DFT results

1. NiNbO4 (No. 13): DFT (r2SCAN) highest spin magnetic moment among all atomic sites 0.890 μB